DFT results

[RPBE] interfacial Ni replacing Al in the CSL-matched NiAl(110)/AlN(000-1) interface with N-terminated wurtzite AlN, one antisite atom per 0.93 nm², matched at 8:11 surface cells, rotated by 12.4°, AlN strained by 3.7% and -2.7% (remark: the same calculation in r2SCAN missed its lab check; an idealized interface, with no sites tried inside the AlN; the conductor would break within itself first): Rice-Wang change in the work of separation per antisite atom (negative if embrittling) (antisite atom on the NiAl fracture surface) = 0.23 eV
[RPBE] Ni in place of Si at the coincident-lattice interface between the Si-terminated (111) face of NiSi2 and the N-terminated (111) face of TiN, one antisite atom per 0.88 nm², matched at 7:12 surface cells, rotated by 10.9°, TiN strained by -2.8% and -2.8% (remark: the same calculation in r2SCAN missed its lab check; an idealized interface, with no sites tried inside the TiN; the conductor would break within itself first; the fracture surfaces are metastable): Rice-Wang change in the work of separation per antisite atom (negative if embrittling) (antisite atom on the NiSi2 fracture surface) = -0.64 eV